Calculated properties

a cubic boron monoarsenide(110) slab (5.1 Å slab) was studied in DFT-PBEsol, where its surface formation energy equals 1.71 J/m². Within DFT (LDA), the (0001) facet of quartz (silicon(IV) oxide) (space group P3$_{2}$21) (16.3 Å slab) is found to have an EA of 4.93 eV. As measured, SiO2 (amorphous) has an electron affinity of 0.9 eV (300 K, approximate).